First-principles data

With r²SCANh, we obtain for GeSb4Se4 [P-3m1] a calculated smallest valence-to-conduction band separation at the same k-point of 0.31 eV, a calculated density of 5.59 g/cm^3 and a decomposition energy (negative if stable) of 58 meV/atom.